DFT results

## Pt(111)/w-Al0.67Sc0.33N(0001)/Pt(111) capacitor in short circuit, 8 cation planes thick, ordered alloy with zigzag chains of the rarer cation, fcc Pt strained to fit the film, abrupt single-domain model, with W in place of the metal of the electrode's first plane at its top interface, polarized away from the top interface, at the interface that the polarization points away from
r2SCAN+rVV10 results
remark: not checked against measurements
areal density of contacts from the film's N to the electrode's W: 25.3 per nm²
shortest length of contacts from the film's N to the electrode's W: 2.27 Å
mean length of contacts from the film's N to the electrode's W: 2.32 Å
areal density of contacts from the film's Al to the electrode's W: 14.5 per nm²
shortest length of contacts from the film's Al to the electrode's W: 2.63 Å
mean length of contacts from the film's Al to the electrode's W: 2.85 Å